DFT results

Task: estimate the r2SCAN+rVV10 result for BSF (P21/m, monoclinic).
Answer: electron density of states mass 1.7 m_e, effective density of conduction states at 300 K 5.5e+19 per cm³, distance to the next conduction band 2.13 eV, hole mass 0.56 m_e, hole density of states mass 2.6 m_e and effective density of valence states at 300 K 1.1e+20 per cm³

Q: What does r2SCAN+rVV10 give for C20H30N2O6P2 (P-1, triclinic)?
A: The electron density of states mass is 13 m_e, the effective density of conduction states at 300 K is 1.2e+21 per cm³, the distance to the next conduction band is 0.41 eV, the hole mass is 6.3 m_e, the hole density of states mass is 10 m_e and the effective density of valence states at 300 K is 8.3e+20 per cm³.

Q: What does r²SCAN give for Rb2LiLa(BO3)2 (P21/c)?
A: The electron density of states mass is 0.60 m_e, the effective density of conduction states at 300 K is 1.2e+19 per cm³, the distance to the next conduction band is 0.56 eV, the hole mass is 3.8 m_e, the hole density of states mass is 4.4 m_e and the effective density of valence states at 300 K is 2.3e+20 per cm³.

Q: What does r2SCAN+U give for YMnTeO6 (C2/c)?
A: The electron density of states mass is 15 m_e, the effective density of conduction states at 300 K is 1.5e+21 per cm³, the distance to the next conduction band of its spin is 0.00 eV, the hole mass is 16 m_e, the hole density of states mass is 16 m_e and the effective density of valence states at 300 K is 1.6e+21 per cm³.

Q: What does r²SCAN give for CaAsO3 (P1, triclinic)?
A: The electron density of states mass is 3.1 m_e, the effective density of conduction states at 300 K is 1.4e+20 per cm³, the distance to the next conduction band is 1.64 eV, the hole mass is 2.5 m_e, the hole density of states mass is 3.1 m_e and the effective density of valence states at 300 K is 1.4e+20 per cm³.

Task: estimate the r2SCAN+rVV10 result for La4As2S9 (Pbcn, orthorhombic).
Answer: electron density of states mass 2.9 m_e, effective density of conduction states at 300 K 1.3e+20 per cm³, distance to the next conduction band 0.00 eV, hole mass 2.3 m_e, hole density of states mass 2.0 m_e and effective density of valence states at 300 K 7.1e+19 per cm³

Task: estimate the r²SCAN result for Sr4CeHfO8 (P2/m, monoclinic).
Answer: electron density of states mass 14 m_e, effective density of conduction states at 300 K 1.3e+21 per cm³, distance to the next conduction band 0.19 eV, hole mass 4.1 m_e, hole density of states mass 4.8 m_e and effective density of valence states at 300 K 2.6e+20 per cm³

Q: What does r2SCAN+U give for monoclinic ilvaite CaFe3Si2O8(OH)?
A: The electron density of states mass is 11 m_e, the effective density of conduction states at 300 K is 9.8e+20 per cm³, the distance to the next conduction band of its spin is 0.00 eV, the hole mass is 6.9 m_e, the hole density of states mass is 12 m_e and the effective density of valence states at 300 K is 1.1e+21 per cm³.

Task: estimate the r2SCAN+rVV10 result for Cs2AsS5 (P-1, triclinic).
Answer: electron density of states mass 1.6 m_e, effective density of conduction states at 300 K 5.3e+19 per cm³, distance to the next conduction band 0.26 eV, hole mass 2.5 m_e, hole density of states mass 3.1 m_e and effective density of valence states at 300 K 1.4e+20 per cm³

Q: What does r2SCAN+U give for Mn3Nb6O11 (P-3m1, trigonal)?
A: The electron density of states mass is 3.1 m_e, the effective density of conduction states at 300 K is 1.4e+20 per cm³, the distance to the next conduction band of its spin is 0.01 eV, the hole mass is 2.7 m_e, the hole density of states mass is 4.2 m_e and the effective density of valence states at 300 K is 2.2e+20 per cm³.

Q: What does r²SCAN give for CsHgPd2F8 (P-1, triclinic)?
A: The electron density of states mass is 14 m_e, the effective density of conduction states at 300 K is 1.2e+21 per cm³, the distance to the next conduction band of its spin is 1.51 eV, the distance to the conduction bottom of the other spin is 1.37 eV, the hole mass is 16 m_e and the hole density of states mass is 6.6 m_e.

Q: What does r2SCAN+rVV10 give for C14H9Cl2NO (P21)?
A: The electron density of states mass is 6.1 m_e, the effective density of conduction states at 300 K is 3.8e+20 per cm³, the distance to the next conduction band is 0.00 eV, the hole density of states mass is 22 m_e, the effective density of valence states at 300 K is 2.6e+21 per cm³ and the distance to the next valence band is 0.00 eV.

Task: estimate the r²SCAN result for MgAl10O16 (R3m).
Answer: electron density of states mass 0.41 m_e, effective density of conduction states at 300 K 6.5e+18 per cm³, distance to the next conduction band 1.99 eV, hole mass 5.5 m_e, hole density of states mass 9.5 m_e and effective density of valence states at 300 K 7.3e+20 per cm³

Task: estimate the r2SCAN+rVV10 result for CsYPuBr6 (P-31c).
Answer: electron density of states mass 7.5 m_e, effective density of conduction states at 300 K 5.2e+20 per cm³, distance to the next conduction band of its spin 0.00 eV, distance to the conduction bottom of the other spin 0.14 eV, hole density of states mass 20 m_e and effective density of valence states at 300 K 2.3e+21 per cm³

Q: What does r²SCAN give for Cu2ZnTeO6 (C2/c)?
A: The electron density of states mass is 12 m_e, the effective density of conduction states at 300 K is 1e+21 per cm³, the distance to the next conduction band of its spin is 0.00 eV, the hole mass is 5.4 m_e, the hole density of states mass is 12 m_e and the effective density of valence states at 300 K is 1.1e+21 per cm³.

Task: estimate the r²SCAN result for NbMn2P12 (C2/c, monoclinic).
Answer: electron density of states mass 2.4 m_e, effective density of conduction states at 300 K 9.2e+19 per cm³, distance to the next conduction band of its spin 0.17 eV, hole mass 3.8 m_e, hole density of states mass 5.2 m_e and effective density of valence states at 300 K 2.9e+20 per cm³

Task: estimate the r2SCAN+rVV10 result for Cs2HgTe (Fm-3m, cubic).
Answer: electron density of states mass 1.4 m_e, effective density of conduction states at 300 K 4.1e+19 per cm³, distance to the next conduction band 0.92 eV, hole mass 1.4 m_e, hole density of states mass 5.2 m_e and effective density of valence states at 300 K 3e+20 per cm³

Q: What does r2SCAN+rVV10 give for C14H8CuF4O5 (P-1, triclinic)?
A: The electron density of states mass is 21 m_e, the effective density of conduction states at 300 K is 2.4e+21 per cm³, the distance to the next conduction band of its spin is 2.01 eV, the hole mass is 48 m_e, the hole density of states mass is 13 m_e and the effective density of valence states at 300 K is 1.2e+21 per cm³.

Q: What does r²SCAN give for Sr2YBiO6 (R-3, rhombohedral)?
A: The electron density of states mass is 1.4 m_e, the effective density of conduction states at 300 K is 4e+19 per cm³, the distance to the next conduction band is 3.07 eV, the hole mass is 2.7 m_e, the hole density of states mass is 8.1 m_e and the effective density of valence states at 300 K is 5.7e+20 per cm³.

Task: estimate the r²SCAN result for Mg3(SO4)2(OH)2 (P43212, tetragonal).
Answer: electron density of states mass 0.50 m_e, effective density of conduction states at 300 K 9e+18 per cm³, distance to the next conduction band 0.83 eV, hole mass 5.6 m_e, hole density of states mass 9.1 m_e and effective density of valence states at 300 K 6.9e+20 per cm³

Q: What does r2SCAN+rVV10 give for NaBaBi (P-62m, hexagonal)?
A: The electron density of states mass is 0.12 m_e, the effective density of conduction states at 300 K is 1.1e+18 per cm³, the distance to the next conduction band is 0.15 eV, the hole mass is 0.31 m_e, the hole density of states mass is 0.42 m_e and the effective density of valence states at 300 K is 6.9e+18 per cm³.

Q: What does r2SCAN+U give for Ba4FeRe2O12 (C2/m, monoclinic)?
A: The electron density of states mass is 4.0 m_e, the effective density of conduction states at 300 K is 2e+20 per cm³, the distance to the next conduction band of its spin is 0.10 eV, the hole density of states mass is 20 m_e, the effective density of valence states at 300 K is 2.3e+21 per cm³ and the distance to the next valence band of its spin is 1.21 eV.

Q: What does r2SCAN+rVV10 give for C15H16INO (P-1, triclinic)?
A: The electron density of states mass is 4.0 m_e, the effective density of conduction states at 300 K is 2e+20 per cm³, the distance to the next conduction band is 0.00 eV, the hole mass is 9.7 m_e, the hole density of states mass is 8.6 m_e and the effective density of valence states at 300 K is 6.4e+20 per cm³.

Q: What does r²SCAN give for Sr2TiSnO6 (Fm-3m)?
A: The electron density of states mass is 16 m_e, the effective density of conduction states at 300 K is 1.6e+21 per cm³, the distance to the next conduction band is 0.00 eV, the hole mass is 1.8 m_e, the hole density of states mass is 5.3 m_e and the effective density of valence states at 300 K is 3.1e+20 per cm³.

Task: estimate the r2SCAN+U result for CoCrF6 (P-1, triclinic).
Answer: electron density of states mass 8.0 m_e, effective density of conduction states at 300 K 5.6e+20 per cm³, distance to the next conduction band of its spin 0.20 eV, distance to the conduction bottom of the other spin 3.76 eV, hole mass 9.1 m_e and hole density of states mass 8.9 m_e

Task: estimate the r2SCAN+rVV10 result for C2H12F6N2Si (C2/c, monoclinic).
Answer: electron density of states mass 1.1 m_e, effective density of conduction states at 300 K 2.7e+19 per cm³, distance to the next conduction band 0.99 eV, hole mass 45 m_e, hole density of states mass 22 m_e and effective density of valence states at 300 K 2.6e+21 per cm³

Task: estimate the r2SCAN+rVV10 result for Ba(OH)2·3H2O (Pnma, orthorhombic).
Answer: electron density of states mass 0.46 m_e, effective density of conduction states at 300 K 7.8e+18 per cm³, distance to the next conduction band 1.22 eV, hole mass 9.8 m_e, hole density of states mass 9.7 m_e and effective density of valence states at 300 K 7.6e+20 per cm³

Q: What does r2SCAN+rVV10 give for RbNdSiSe4 (P21/m, monoclinic)?
A: The electron density of states mass is 1.8 m_e, the effective density of conduction states at 300 K is 6e+19 per cm³, the distance to the next conduction band is 0.46 eV, the hole mass is 0.79 m_e, the hole density of states mass is 1.7 m_e and the effective density of valence states at 300 K is 5.3e+19 per cm³.

Task: estimate the r2SCAN+U result for Na3Sc3MoO8 (C2/m, monoclinic).
Answer: electron density of states mass 4.6 m_e, effective density of conduction states at 300 K 2.5e+20 per cm³, distance to the next conduction band of its spin 0.87 eV, hole mass 43 m_e, hole density of states mass 16 m_e and effective density of valence states at 300 K 1.6e+21 per cm³

Q: What does r²SCAN give for Hf2ON2 (P1, triclinic)?
A: The electron density of states mass is 0.66 m_e, the effective density of conduction states at 300 K is 1.3e+19 per cm³, the distance to the next conduction band is 0.64 eV, the hole mass is 2.6 m_e, the hole density of states mass is 4.5 m_e and the effective density of valence states at 300 K is 2.4e+20 per cm³.

Q: What does r2SCAN+rVV10 give for C12H6Cl2N4O5 (P-1, triclinic)?
A: The electron density of states mass is 8.2 m_e, the effective density of conduction states at 300 K is 5.9e+20 per cm³, the distance to the next conduction band is 0.01 eV, the hole mass is 6.7 m_e, the hole density of states mass is 7.0 m_e and the effective density of valence states at 300 K is 4.7e+20 per cm³.

Q: What does r²SCAN give for Tl3BeF5 (I4/mcm)?
A: The electron density of states mass is 0.87 m_e, the effective density of conduction states at 300 K is 2e+19 per cm³, the distance to the next conduction band is 0.79 eV, the hole mass is 1.5 m_e, the hole density of states mass is 2.9 m_e and the effective density of valence states at 300 K is 1.2e+20 per cm³.